First-principles data

When ordered Zn<sub>0.5</sub>Cd<sub>0.5</sub>Se<sub>2</sub> in P2<sub>1</sub>/c, monoclinic (+2.25% shear strain between [001] and [010]) is calculated with CHGNet 0.3.0+D3(BJ) (machine-learned potential), the strain energy is 0.233 meV/atom and the τ is 0.124 GPa.
When GeClBr in C2/m (at 2 GPa) is calculated with r²SCAN+rVV10, the CBM effective mass is 0.43 m0.